Calculations on trigonal In₅AlP₆ [P-31m, no. 162] with DFT-PBEsol yield a bulk modulus of 86 GPa.
With PET-OMat-S (machine-learned potential), we obtain for Ta2NbW3C3 [P3m1] a volume of 13.3 Å³/atom.